First-principles data

Q: What does r2SCAN give for a sheet of InSe?
A: The wavenumber of the lowest-lying optical phonon at the Brillouin zone centre (negative if imaginary) is 66.19 cm⁻¹.

Q: What does PBEsol give for Mg₂ZnO₃ [P3̄m1]?
A: The wavenumber of the lowest-lying optical phonon at the Brillouin zone centre (negative if imaginary) is 142.7 cm⁻¹, the average ε∞ is 3.720, the orientationally averaged refractive index in the long-wavelength limit is 1.929 and the optical birefringence (extraordinary minus ordinary) is -0.021.

Task: estimate the PBEsol result for In₂GaAs₃ [P3m1] (+4.5% biaxial strain in the (0001) plane).
Answer: wavenumber of the lowest-lying optical phonon at the Brillouin zone centre (negative if imaginary) 39.11 cm⁻¹

Q: What does rev-vdW-DF2 give for Al₂PSb [P4̄m2] (+1.2% uniaxial strain along [100])?
A: The wavenumber of the lowest-lying optical phonon at the Brillouin zone centre (negative if imaginary) is 97.35 cm⁻¹.

Task: estimate the PBEsol result for a 2D sheet of ZrTe₂I₂ (on the lattice of ThTe2I2).
Answer: wavenumber of the lowest-lying optical phonon at the Brillouin zone centre (negative if imaginary) 32.27 cm⁻¹

Q: What does LDA give for Li2TiMoO6 [R-3]?
A: The wavenumber of the lowest-lying optical phonon at the Brillouin zone centre (negative if imaginary) is -151.8 cm⁻¹ and the average ε∞ is 8.178.

Q: What does PBE+D3 give for BiSbS₃ [R3m]?
A: The wavenumber of the lowest-lying optical phonon at the Brillouin zone centre (negative if imaginary) is 51.01 cm⁻¹.

Task: estimate the PET-OMat-S (machine-learned potential) result for TiSn3S8 [R-3m].
Answer: wavenumber of the lowest-lying optical phonon at the Brillouin zone centre (negative if imaginary) 35.46 cm⁻¹

Task: estimate the MACE-MPA-0 (machine-learned potential) result for W₆IrPt [P4/mmm].
Answer: wavenumber of the lowest-lying optical phonon at the Brillouin zone centre (negative if imaginary) 56.06 cm⁻¹

Task: estimate the vdW-DF-C09 result for 1T-platinum diselenide (+2.4% biaxial strain in the (0001) plane, other dimensions held).
Answer: wavenumber of the lowest-lying optical phonon at the Brillouin zone centre (negative if imaginary) 152.2 cm⁻¹

Task: estimate the PBEsol result for LaNi₂ [P6/mmm] (on the lattice of LaAg2).
Answer: wavenumber of the lowest-lying optical phonon at the Brillouin zone centre (negative if imaginary) -53.84 cm⁻¹

Task: estimate the WC result for PtTe [P4₂/mmc].
Answer: wavenumber of the lowest-lying optical phonon at the Brillouin zone centre (negative if imaginary) 64.25 cm⁻¹

Task: estimate the LDA result for CuI [P4/nmm] (+1% uniaxial strain along [110]).
Answer: wavenumber of the lowest-lying optical phonon at the Brillouin zone centre (negative if imaginary) 36.41 cm⁻¹

Q: What does PET-OMat-S (machine-learned potential) give for Co₂NiSi₆ [I4/mmm] (+2.4% biaxial strain in the (001) plane)?
A: The wavenumber of the lowest-lying optical phonon at the Brillouin zone centre (negative if imaginary) is 118.2 cm⁻¹.

Task: estimate the PBE result for Na2CO3 [C2/m] (+1.2% biaxial strain in the (001) plane).
Answer: wavenumber of the lowest-lying optical phonon at the Brillouin zone centre (negative if imaginary) -82.10 cm⁻¹, average ε∞ 2.320 and orientationally averaged refractive index in the long-wavelength limit 1.523
As measured, unstrained Na2CO3 (C2/m) has a refractive index of 1.535 (powder).

Q: What does MACE-MPA-0 (machine-learned potential) give for CaPbPt₆O₈ [Pm3̄]?
A: The wavenumber of the lowest-lying optical phonon at the Brillouin zone centre (negative if imaginary) is 81.12 cm⁻¹.